Simulation summary

| Compound | Space group | Case | Functional | Remark | Result |
|---|---|---|---|---|---|
| α-cristobalite SiO<sub>2</sub>(101) surface with a coverage of 4.9 F/nm² | - | etch step (*O)2SiF2 + CH3F(g) → (*O)SiF3 + *OCH3 (CH3F breaking the Si-O back bond; once the site has reacted with 1 HF), 1.63 nm² supercell | transition-state theory on HSE06-D3(BJ)//r2SCAN+rVV10 with a ωB97M-V cluster correction | r2SCAN+rVV10 missed its lab check on barriers | log10 of the rate of crossing the barrier in s⁻¹ (from the gas at 1 Torr, per free site, 25 °C) -40.6; log10 of the rate of crossing the barrier in s⁻¹ (from the gas at 1 Torr, per free site, 250 °C) -22.4; log10 of the rate of crossing the barrier in s⁻¹ (from the gas at 1 Torr, per free site, 600 °C) -12.5; log10 of the rate constant of crossing the barrier in s⁻¹ (from the adsorbed state, 25 °C) -34.6; log10 of the rate constant of crossing the barrier in s⁻¹ (from the adsorbed state, 250 °C) -15.1 |
| antipolar orthorhombic (Pbca) ZrO<sub>2</sub> doped with 6.25 cat.% Sc, charge-compensated by oxygen vacancies on 1.56% of the O sites | - | epitaxially strained to the (001) plane of the polar phase at +3% biaxial strain, in its own lowest-energy orientation, single Zr<sub>30</sub>Sc<sub>2</sub>O<sub>63</sub> SQS | HSE06 on r2SCAN+rVV10 geometries | not checked against measurements | highest filled level relative to the polar Pca21 film's (aligned at the anions) -0.04 eV; lowest empty level relative to the polar Pca21 film's (aligned at the anions) 0.01 eV |
| CH<sub>3</sub>F adsorbed on the clean W(110) surface | - | molecular adsorption, coverage 0.88 nm⁻² | vdW-DF2 | the same calculation in r2SCAN+rVV10 missed its lab check | adsorption energy (negative if bound) -0.29 eV |
| InGaZnO<sub>4</sub> with an amorphous structure | - | O atom (bonded to 2 Ga and 1 Zn; 2.64 Å from the defect) at an O vacancy (charge +2; the missing O was bonded to 2 In and 1 Zn; nearest metals Zn at 2.1 Å, In at 2.2 Å, In at 2.4 Å, Ga at 3.1 Å and Ga at 3.4 Å) | r2SCAN | not checked against measurements; a learned potential made the glass; without the cell's charged background, about 0.2 eV higher per unit of positive charge; with the core hole its sign may differ | initial-state O 1s binding-energy shift (relative to its element's mean in the defect-free film) -0.14 eV; initial-state O 1s binding-energy shift (relative to the same atom without the defect) 0.40 eV |
| adsorption system of TiI4 on hydroxylated TiO2(001) (anatase), 4.7 terminal OH nm^-2 | - | molecular adsorbate, areal density 0.78 nm⁻² | r2SCAN+rVV10 | the real surface's reconstruction is left out | deformation energy of the surface 2.78 eV; deformation energy of the adsorbate 3.15 eV; interaction energy of the deformed adsorbate and surface -6.78 eV; nonlocal dispersion term of the adsorption energy -0.75 eV; zero-point energy change on adsorption 0.02 eV; highest harmonic wavenumber of the adsorbate 336 cm-1 |
| bare Ru(0001) | - | C atom (in CO; bonded to O, and to Ru of the surface) of reacted CoCp(CO)2 (split into C6H5CoO (on Ru) and CO (on Ru)), coverage 0.99 per nm² | RPBE ΔSCF on r2SCAN+rVV10 geometries | its lab check passed, but had no case like this; other products may be lower | core-level C 1s binding energy (from the Fermi level, calibrated to one measured line) 285.47 eV |
| titanium diboride | P6/mmm, no. 191 | Co diffusing by the vacancy mechanism, substituting for Ti, as a complex with a vacant Ti site | PBEsol on r2SCAN geometries | the same calculation in r2SCAN missed its lab check; may not be converged with the cell's size | activation energy of diffusion at a fixed vacancy concentration 4.98 eV |
| wurtzite GaN with Li on 12.5% of the cation sites and Ti on 25% of the cation sites | - | stress-free, one quasi-random Ga30Ti12Li6N48 cell | HSE06 | this method missed its lab check | computed band gap (counting any defect levels) 2.41 eV |
| hydroxylated monoclinic HfO<sub>2</sub>(-111) surface (2.3 terminal OH/nm², 2.3 bridging OH/nm²) | - | F atom (bonded to Hf of the surface) of reacted XeF2 (split into Xe (on Hf) and 2 × F (on Hf)), at a coverage of 0.76/nm² | r2SCAN on r2SCAN+rVV10 geometries | other products may be lower | Bader charge of F (ground state) -0.73 e; Bader charge of F (with the core hole, counting its charge) 0.02 e; adsorbate's gain of Bader electrons with the core hole (which overstates the charge transfer) 0.23 |
| BN | F-43m | H migration by the interstitial mechanism, path: the lowest for long-range travel, charge -1 | r2SCAN | not checked against measurements | lowest principal value of the saddle's elastic dipole less the ground state's orientation average (positive if it expands the crystal) -12.8 eV; middle principal value of the saddle's elastic dipole less the ground state's orientation average (positive if it expands the crystal) -2.1 eV; highest principal value of the saddle's elastic dipole less the ground state's orientation average (positive if it expands the crystal) 29.8 eV |
| Gd-doped tetragonal (P42/nmc) Hf<sub>0.25</sub>Zr<sub>0.75</sub>O<sub>2</sub> with Gd on 12.5% of cation sites and compensating vacancies on 3.12% of O sites | - | zero stress, one Zr<sub>21</sub>Hf<sub>7</sub>Gd<sub>4</sub>O<sub>62</sub> special quasirandom structure (SQS) | r2SCAN+rVV10 | the tetragonal cell is distorted, and is tetragonal only on average | effective coordination number of O 3.4; mean bond length of O 2.167 Å |
| a-In-Zn-O (cation ratio In:Zn = 5:1) | - | O atom (bonded to 1 In and 3 Zn; 3.56 Å from the defect) at an O vacancy (charge +2; the missing O was bonded to 1 In and 2 Zn; nearest metals In at 2.4 Å, Zn at 2.4 Å, Zn at 2.7 Å, In at 3.6 Å and In at 3.7 Å) | r2SCAN | not checked against measurements; a learned potential made the glass; without the cell's charged background, about 0.2 eV higher per unit of positive charge; with the core hole its sign may differ | initial-state O 1s binding-energy shift (relative to its element's mean in the defect-free film) 0.00 eV; initial-state O 1s binding-energy shift (relative to the same atom without the defect) 0.28 eV |
| bcc Mo(110) / 3 atomic planes of N-terminated rock-salt TiN(111) / fcc Cu(111) junction | - | stack listed bottom to top, 10:9:12 surface unit cells, maximum strain 1.9%, twist between close-packed rows of successive crystals 0° then 29° | r2SCAN | an idealized interface | interlayer spacing (between the lower Mo and the TiN) 1.26 Å; shortest Mo-N distance (between the lower Mo and the TiN) 2.07 Å; shortest Mo-Ti distance (between the lower Mo and the TiN) 2.95 Å |
| homogeneous gas reaction WO<sub>2</sub>Cl<sub>2</sub> + N<sub>2</sub>H<sub>4</sub> → WO(NH<sub>2</sub>NH)(OH)Cl<sub>2</sub> (addition route) | - | - | PW6B95-D3(BJ)//ωB97X-D3(BJ) | not checked against measurements | activation enthalpy at 298 K (from separated reactants, singlet path) 35.0 kJ/mol |
| a-In-Ga-O (cation ratio In:Ga = 1:5) | - | O atom (bonded to 3 Ga; 2.31 Å from the defect) at interstitial H (charge -1; as a hydroxyl; nearest metals Ga at 2.4 Å, Ga at 2.7 Å, In at 2.7 Å, Ga at 2.9 Å and Ga at 3.6 Å) | HSE06 on r2SCAN geometries | such values missed their lab check; a learned potential made the glass; metals trap two of the electrons, and in HSE06 such forms are almost never as stable as charge +1; includes a lasting rearrangement of the glass | quadrupole coupling C_Q of ¹⁷O -4.81 MHz |
| a 2-atom Ni cluster on monolayer WS2 | - | lowest flat-lying form | r2SCAN+rVV10 | - | shortest Ni-Ni distance within the cluster 3.11 Å; shortest distance to a surface S atom 2.07 Å; net Bader charge on the cluster 0.71 e; net Hirshfeld spin moment on the cluster 0.0 μB; adhesion energy against the free cluster frozen in this shape (positive if bound) 5.13 eV |
| SiH<sub>4</sub> on Mo(110) with 8.0 preadsorbed O atoms per nm² | - | 1.12 nm² surface supercell | rev-vdW-DF2 | the layer rearranges into a higher form than its reference, and a lower one may exist; an adsorbed state may be short-lived; it may split as it lands | shortest bond from adsorbate Si to surface Mo 2.53 Å; shortest bond from adsorbate H to surface Mo 1.82 Å; longest Si-H bond length within the adsorbate 1.75 Å |
| a-In-Zn-O (cation ratio In:Zn = 1:3) | - | O atom (bonded to 1 In and 3 Zn; 2.65 Å from the defect) at interstitial H (charge -1; as H on metal; nearest metals Zn at 1.7 Å, Zn at 1.8 Å, In at 2.7 Å, Zn at 2.7 Å and Zn at 2.9 Å) | LAK on r2SCAN geometries | such values missed their lab check; a learned potential made the glass; usually not the lowest form at this charge | quadrupole coupling C_Q of ¹⁷O 1.66 MHz |
| α-Al2O3 | R-3c | In on Al's site, charge -1, spin 1/2, about C3 symmetry, nucleus: O with 3 Al at 1.80 to 1.90 Å and 1 In at 2.10 Å, 2.1 Å from the atom with the most spin, mean of 3 alike | HSE06 | this charge is never the stable one | isotropic ¹⁷O hyperfine coupling a -149 MHz; axial ¹⁷O hyperfine coupling b (A∥ = a + 2b) -16.0 MHz; net spin on the atom (in its Voronoi cell) 0.109 electrons; net s spin on the atom (in its PAW sphere) 0.016 electrons; net p spin on the atom (in its PAW sphere) 0.073 electrons |
| reaction Ir(chd)* + O* → Ir* + cyclo[CH(O)CHCH2CH2CHCH]* on Ir(111) | - | chd: 1,3-cyclohexadiene | optB88-vdW//rev-vdW-DF2 | this method puts whole depositions too far uphill | reaction energy (each species adsorbed separately) 1.08 eV |
| gaseous Ta(OEt)2⁻ | - | triplet, anion of: diethoxotantalum | ωB97X-D3(BJ) | a ground state's spin is unsure | Ta-O distance (center to ligand) 1.922 Å; O-Ta-O angle 179 degrees |
| SnO2 (P42/mnm) with Sb on 6.25% of the Sn sites (1.7×10²¹ cm⁻³) | - | periodic array of neutral dopants, at the undoped r2SCAN lattice, no spin-orbit coupling | r2SCAN | not checked against measurements | dopant scattering potential for electrons (rms matrix element times cell volume, between states 0.82 Å⁻¹ apart and 1.90 eV from the band edge) 92 eV Å³ |
| polar o-HfO<sub>2</sub> co-doped with cation-site La (12.5%) and anion-site F (6.25%) | - | unstressed, one Hf<sub>28</sub>La<sub>4</sub>O<sub>60</sub>F<sub>4</sub> SQS, uniform polarization inversion, polar → tetragonal → reversed polar | r2SCAN | not checked against measurements; the tetragonal structure is distorted | switching barrier 63.7 meV per formula unit; energy of the reversed state relative to the start, with the dopants left in place 38.5 meV per formula unit; spontaneous polarization (half the charge switched along c) 41.1 μC/cm² |
| amorphous Si<sub>3</sub>N<sub>4</sub> with 4.3×10¹⁴ cm⁻² NH<sub>2</sub> and 4.3×10¹⁴ cm⁻² NH | - | reaction WF6 → WF5* + F* (opening one of the surface's Si-N bonds), 1.16 nm² surface unit cell | optB88-vdW//r2SCAN+rVV10 | r2SCAN+rVV10 missed its lab check on barriers; a higher saddle may lie on the way; an unconfirmed saddle; its edge-sharing tetrahedra may be unusually reactive; one patch of a glass that a learned potential made; the adsorbed molecule has a nearly broken bond; the slab has a lower form | activation barrier (from the adsorbed state) 0.74 eV |
| LiF(100) | - | reaction LiH* → Li vacancy + LiH(g) at a top Li atom (originally bonded to 5 F), surface unit cell of 1.18 nm² | HSE06-D3(BJ)//r2SCAN+rVV10 | not checked against measurements | desorption energy of the etch product 3.80 eV |
| gas-phase dissociative ionization e⁻ + PtMe2 → PtMe + CH3⁺ + 2 e⁻ | - | - | r2SCAN-D4//ωB97X-D3(BJ) | not checked against measurements; includes a large, rough spin-orbit shift | thermochemical threshold energy at 0 K 12.96 eV |
| clean (111) facet of Cu | - | reaction [C4H10N]* + HfCp(NMe2)3 → NMe2* + [C4H10N]Hf(C5H5)(NMe2)2 (HfCp(NMe2)3 = (cyclopentadienyl)tris(dimethylamido)hafnium) at a full inhibitor layer of butylamine (bound by BuNH2 → C4H10N* + ½ H2; 6.1 per nm²), less one molecule per cell,, 1.48 nm² periodic slab, gas held at 10 Pa | transition-state theory on rev-vdW-DF2//r2SCAN+rVV10 | not checked against measurements; a higher saddle may lie on the way; an inhibitor lifts off the surface, over an unknown barrier; from a constrained structure, not a true saddle; includes a rearrangement of the surface; the top may be a constrained point on the way into the layer; with estimated vibrations | log10 of the rate constant of the reaction from the adsorbed state in s⁻¹ (250 °C) -13.1 |
| gas-phase dissociation SiCl(OMe) → Si(OMe) + Cl | - | - | PBE0-D3(BJ)//ωB97X-D3(BJ) | not checked against measurements | bond dissociation energy at 0 K 4.60 eV |
| (110) facet of CoSi<sub>2</sub>, Co/Si-terminated, with adsorbed CH<sub>2</sub>CHCH<sub>2</sub> | - | 1.21 nm² surface supercell | optB88-vdW//rev-vdW-DF2 | not checked against measurements | mean formation energy per adsorbate (7.4 per nm², against CH4(g) and H2(g)) 3.10 eV |
| H_i near the a-HfO<sub>2</sub>/a-InGa<sub>3</sub>Zn<sub>2</sub>O<sub>8</sub> interface | - | host a-InGa<sub>3</sub>Zn<sub>2</sub>O<sub>8</sub>, depth from interface 2: 1.2 Å, bonded neighbors: 1 O at q = +1, 2 Zn at q = -1 | TASK | one site in one model; one charge is only metastable; the glass itself may hold the carrier; not converged with the cell's size; the same calculation in HSE06 missed its lab check | transition level above valence band of amorphous InGa3Zn2O8 (+1/-1) 2.72 eV |
| atomic F adlayer on Si/Ti-terminated Ti<sub>5</sub>Si<sub>3</sub>(0001) | - | 1.44 nm² surface supercell | harmonic free energies on RPBE//rev-vdW-DF2 | not checked against measurements; rough, and ignores reactions; a lower bound, as no denser layer was counted | equilibrium coverage (200 °C, under 10 Pa of F2) 18.1 per nm²; equilibrium coverage (300 °C, under 10 Pa of F2) 18.1 per nm²; equilibrium coverage (400 °C, under 10 Pa of F2) 18.1 per nm² |
| gas-phase reaction HF + cyclo[CH2SiH2CH2SiH2] → CH3SiH2CH2SiH2F | - | second reactant: a molecular model of a carbosilane ring of two Si; surface modeled: a low-k organosilicate | transition-state theory with Eckart tunneling on ωB97M-V//ωB97X-D3(BJ) | not checked against measurements | log10 of the reaction probability per collision (100 °C, high-pressure limit) -17.1; log10 of the reaction probability per collision (200 °C, high-pressure limit) -14.2; log10 of the reaction probability per collision (300 °C, high-pressure limit) -12.4; log10 of the reaction probability per collision (400 °C, high-pressure limit) -11.0 |